Computed values

With PBE, we obtain for a neutral Ti vacancy in TiPdGe (P31m) (27-atom cell) an average DOS within approximately ±0.4 eV of the Fermi level of 0.668 states/eV per atom. With r²SCAN+rVV10, we obtain for neutral interstitial H in monoclinic C<sub>2</sub>HfN<sub>3</sub>Zr<sub>4</sub> (Cm, No. 8) (30-atom simulation cell) an average DOS within approximately ±0.4 eV of the Fermi level of 0.239 states/eV per atom. Calculations on cubic ordered Si<sub>0.5</sub>Sn<sub>0.375</sub>Ge<sub>0.125</sub> (Pm-3m, No. 221) with AM05 yield an average DOS within approximately ±0.4 eV of the Fermi level of 0.605 states/eV per atom. Calculations on a substitutional N impurity at the O site (next to 3 Ta) in hexagonal Na<sub>2</sub>O<sub>4</sub>TaZn (P-6m2, No. 187) (doped with 25% nitrogen) with PBE yield an average DOS within approximately ±0.4 eV of the Fermi level of 0.120 states/eV per atom. Calculations on a substitutional Al impurity at the B site in cubic lanthanum hexaboride (LaB<sub>6</sub>) (Pm-3m, No. 221) (doped with 8.33% aluminum) with PBEsol yield an average DOS within approximately ±0.4 eV of the Fermi level of 0.147 states/eV per atom. Calculations on a substitutional W impurity at the Ti site in tetragonal CHf<sub>2</sub>N<sub>2</sub>Ti (I4mm, No. 107) (1 of 5 replaced) with PBE yield an average DOS within approximately ±0.4 eV of the Fermi level of 0.304 states/eV per atom. Calculations on a substitutional Si impurity at the Al site (next to 4 Ag and 8 Al) in tetragonal AgAl<sub>3</sub> (P4/mmm, No. 123) (-1% equibiaxial strain parallel to (001), Si doping level 8.33%) with LDA yield an average DOS within approximately ±0.4 eV of the Fermi level of 0.356 states/eV per atom. With PBE, we obtain for cubic CGeSn<sub>14</sub> (F-43m, No. 216) an average DOS within approximately ±0.4 eV of the Fermi level of 0.268 states/eV per atom, a mixing energy relative to Sn<sub>7</sub>Ge and Sn<sub>7</sub>C in the P-43m structure of 12.04 meV per atom, a G<sub>H</sub> of 18.32 GPa, an E<sub>VRH</sub> of 47.73 GPa and a highest Γ-point phonon frequency of the simulation cell of 367.3 cm-1. With r2SCAN, we obtain for a substitutional Pt impurity at the Ni site in tetragonal dinickel boride (Ni<sub>2</sub>B) (I4/mcm, No. 140) (1 of 16 replaced) an average DOS within approximately ±0.4 eV of the Fermi level of 0.608 states/eV per atom. Calculations on rhombohedral Al<sub>2</sub>CS (R3m, No. 160) with MS2 yield an average DOS within approximately ±0.4 eV of the Fermi level of 0.091 states/eV per atom. With LDA, we obtain for tetragonal Al<sub>4</sub>Cu<sub>15</sub> (P4/mmm, No. 123) an average DOS within approximately ±0.4 eV of the Fermi level of 0.294 states/eV per atom. Calculations on bcc tantalum with PBEsol yield an average DOS within approximately ±0.4 eV of the Fermi level of 1.265 states/eV per atom. With PBEsol, we obtain for WMoN2 (P3m1) an average DOS within approximately ±0.4 eV of the Fermi level of 0.369 states/eV per atom. With PBEsol, we obtain for Sr3HfTa2O9 (Cmmm) an average DOS within approximately ±0.4 eV of the Fermi level of 0.178 states/eV per atom. With optB88-vdW, we obtain for a neutral Se-on-Sn antisite (next to 6 Se) in SnMoS2Se2 (P3m1) (36-atom cell) an average DOS within approximately ±0.4 eV of the Fermi level of 0.204 states/eV per atom. Calculations on tetragonal CaLi<sub>2</sub> (I4<sub>1</sub>/amd, No. 141) with PBEsol yield an average DOS within approximately ±0.4 eV of the Fermi level of 0.765 states/eV per atom. With WC, we obtain for Mn2PtNi5 (P4/mmm) an average DOS within approximately ±0.4 eV of the Fermi level of 1.125 states/eV per atom, a degree of spin polarisation around E<sub>F</sub> of 13.01 % and a maximum local spin moment of 3.276 μ_B. With r2SCAN, we obtain for Cd substituting for Tl in TlIn (R-3m) (6.25% Cd) an average DOS within approximately ±0.4 eV of the Fermi level of 0.573 states/eV per atom. With PBE, we obtain for orthorhombic Nb<sub>3</sub>Re<sub>2</sub>Sc (Imm2, No. 44) an average DOS within approximately ±0.4 eV of the Fermi level of 0.576 states/eV per atom. Calculations on a substitutional Sb impurity at the Si site (next to 4 C) in rhombohedral CGeSi<sub>2</sub> (R3m, No. 160) (1 of 16 replaced) with GFN1-xTB (tight binding) yield an average DOS within approximately ±0.4 eV of the Fermi level of 0.135 states/eV per atom. With PBE, we obtain for HfZrV4H8 (I-4) an average DOS within approximately ±0.4 eV of the Fermi level of 0.502 states/eV per atom and a mixing energy relative to HfV<sub>2</sub>H<sub>4</sub> and ZrV<sub>2</sub>H<sub>4</sub> in the I41/a structure of -0.435 meV per atom. Calculations on L12 FePd<sub>3</sub> with LDA yield an average DOS within approximately ±0.4 eV of the Fermi level of 1.106 states/eV per atom, a degree of spin polarisation around E<sub>F</sub> of -45.75 % and a maximum local spin moment of 3.117 μ_B. In the lab, it shows an ordered moment of 2.72 μB (Cu3Au type, for Fe, ordered state). With PBEsol, we obtain for monoclinic IrPtSi<sub>2</sub> (P2<sub>1</sub>/m, No. 11) an average DOS within approximately ±0.4 eV of the Fermi level of 0.164 states/eV per atom. With PBEsol, we obtain for a (010)-oriented surface of monoclinic AlAu (P2<sub>1</sub>/m, No. 11) (slab thickness = 8.7 Å) an average DOS within approximately ±0.4 eV of the Fermi level of 0.332 states/eV per atom.